Calculated properties

LDA predicts that a neutral Zr interstitial (Zr_i) in trigonal ordered ZrS1.5Se0.5 (space group No. 156) (24 atoms per supercell) has a N(E) within ~0.4 eV of EF of 0.467 states/eV per atom.

revPBE gives a neutral Al vacancy in ScGa2AlN4 (space group P3m1) (32-atom cell, from the pure elements) (remark: doubtful: it includes the strain energy of another functional's geometry) an E_f of 8.40 eV.

r2SCAN gives the (11-20) surface of PbSb2O6-type CaSb2O6 (space group P-31m) (10.5 Å film) a conduction band minimum below the vacuum level of 5.22 eV.

PET-OMAD-S (machine-learned potential) predicts that the trigonal ordered HgS0.5Se0.5(11-20) surface (space group No. 156) (6.4 Å thick layer) has a surface energy per unit area of 0.18 J m⁻².

PBEsol predicts that a neutral Sn-on-Ge antisite defect (SnGe) (next to 1 Si and 3 Sn) in monoclinic ordered Sn0.3Ge0.3Si0.4 (space group No. 8) (30 atoms per supercell) has a mean radial displacement of the defect's first coordination shell (positive outward) of 0.134 Å and a largest displacement of a host atom of 0.168 Å.

revPBE predicts that the rhombohedral ordered Ga0.5Al0.5Sb(11-20) surface (space group No. 160) (6.6 Å thick layer) (remark: doubtful: the gap is so narrow that the bands may be crossed or inverted) has a computed band gap of 0.13 eV.

PBE gives trigonal In3P2Sb (space group No. 156) a mean atomic volume of 29.6 Å^3/atom.

rev-vdW-DF2 predicts that a 2D sheet of α-PbO (space group No. 129) (layer count 2) has a conduction band minimum below the vacuum level of 2.48 eV.

PBEsol predicts that D022 TiAl3 has a N(E) within ~0.2 eV of EF of 0.436 states/eV per atom and an average electron speed at the Fermi level of 4.600 10⁵ m/s.

PBE gives MgCdZn2S4 (space group R3m) a modulus of rigidity (Hill average) of 23.78 GPa, a modulus of elasticity (Hill average) of 63.03 GPa, a C11 of 93.46 GPa and a C12 of 45.15 GPa.

mBJ predicts that In substituting for Hf (site 2 of 2) in Hf3ZrO8 (space group Pmm2) (1 in 6) has a total spin magnetic moment of the cell of 1 μB and a largest local spin magnetic moment μ_spin of 0.245 μB.

When bulk CdTe (F-43m) is measured, the band gap is 1.45 eV (298 K). PBE gives the zinc-blende CdTe(110) surface (9.2 Å thick layer) a computed band gap of 1.65 eV.

PBEsol predicts that Mo substituting for Pd in PdTe2 (space group P-3m1) (under -1% of biaxial strain in the (0001) plane, 25% Mo) has a unit-cell parameter a of 3.998 Å, a c of 5.316 Å, a doped-site bond distance d_avg, averaged over the 6 nearest neighbours of 2.690 Å and a volume change per atom of 3.525 %.

As measured, AgP2 (P21/c) has a formation enthalpy of -43.3 kJ/mol (298.15 K). AM05 gives monoclinic AgP2 (space group No. 14) (remark: doubtful: it includes the strain energy of another functional's geometry) an enthalpy of formation of -0.04 eV/atom.

In experiments on ScN (Fm-3m), the Debye temperature is 721 K. vdW-DF2 gives rock-salt ScN (space group Fm-3m) a polycrystalline longitudinal sound velocity of 9.484 km s⁻¹, a polycrystalline shear wave velocity of 5.886 km s⁻¹ and a θD from the mean sound velocity of 840.8 K.

PBEsol predicts that the tetragonal TiRu2Al(110) surface (space group No. 123) (10.7 Å thick layer) has a N(E) within ~0.2 eV of EF of 0.674 states/eV per atom.